{"compound": "free-standing defect-free H-phase MoS2 monolayer with one Au adatom, at 2% biaxial tensile strain", "method": "rev-vdW-DF2 on r2SCAN+rVV10 geometries", "remark": "the same calculation in r2SCAN+rVV10 missed its lab check", "binding energy (at its deepest site, against the free atom, positive if bound) [eV]": 0.92, "energy relative to the free atom (at the transition state for passing through) [eV]": 3.72}
{"compound": "single Ru atom on suspended monolayer h-BN with a six-atom nanopore (one ring missing), 6 rim atoms each saturated by one H", "method": "HSE06+rVV10 on r2SCAN+rVV10 geometries", "remark": "the same calculation in r2SCAN+rVV10 missed its lab check; a lower site may be missing; the atom pulls one of the sheet's from its place; a lower state that displaces an atom of the sheet isn't counted", "binding energy (at its deepest site, against the free atom, positive if bound) [eV]": 1.40, "energy relative to an adatom on the pristine sheet (at its deepest site) [eV]": -0.60}
{"compound": "single Ir adatom on free-standing pristine monolayer h-BN under 6% biaxial tensile strain", "method": "HSE06+rVV10 on r2SCAN+rVV10 geometries", "remark": "the same calculation in r2SCAN+rVV10 missed its lab check", "binding energy (at its deepest site, against the free atom, positive if bound) [eV]": 1.46, "energy relative to the free atom (at the transition state for passing through) [eV]": 0.70}
{"compound": "Rh", "space_group": "Fm-3m", "system": "N-O pair (interstitial N and interstitial O), 108-site supercell, 3.20 Å apart, sharing no host neighbours, N beside 4 Rh, O beside 4 Rh", "method": "RPBE on rescaled r2SCAN geometries", "remark": "not checked against measurements", "binding energy (positive if they attract) [eV]": 0.178}
{"compound": "single W atom on free-standing ML 1H-MoSe2 with one empty Se column", "method": "RPBE on r2SCAN+rVV10 geometries", "remark": "the same calculation in r2SCAN+rVV10 missed its lab check", "binding energy (at its deepest site, against the free atom, positive if bound) [eV]": 4.79, "energy relative to the free atom (at the transition state for passing through) [eV]": -2.30, "energy relative to an adatom on the pristine sheet (at its deepest site) [eV]": -3.81, "energy relative to an adatom on the pristine sheet (at the transition state for passing through) [eV]": -1.32}
{"compound": "Cu", "space_group": "Fm-3m", "system": "B_i–F_Cu defect pair, 108-site supercell, 3.49 Å apart, sharing no host neighbours, B beside 6 Cu", "method": "RPBE on rescaled r2SCAN geometries", "remark": "not checked against measurements; the lone B has another site of nearly the same energy; the interaction reaches far, so further shells and periodic images may matter", "binding energy (positive if they attract) [eV]": 0.134}
{"compound": "Al", "space_group": "Fm-3m", "system": "Cu-Ti complex formed by replacing two Al atoms with one Cu and one Ti, 108-site supercell, 4.03 Å apart, on lattice sites 3.99 Å apart, sharing 4 host neighbours", "method": "RPBE on rescaled r2SCAN geometries", "remark": "the same calculation in r2SCAN missed its lab check on indium's pairs in Cu and Ag; takes r2SCAN's k-mesh correction, which is too large for this functional; may not be converged with the k-mesh", "binding energy (positive if they attract) [eV]": 0.044}
{"compound": "single cadmium adatom on suspended monolayer TaS2 (1H polytype) without defects", "method": "RPBE on rev-vdW-DF2 geometries", "remark": "the same calculation in r2SCAN+rVV10 missed its lab check", "binding energy (at its deepest site, against the free atom, positive if bound) [eV]": 0.01, "energy relative to the free atom (at the transition state for passing through) [eV]": 4.44}